DFT results

BaMn2O11Ru4 [C2/c] was studied in r²SCAN, where its total magnetic moment per atom equals 0.11 μB per atom.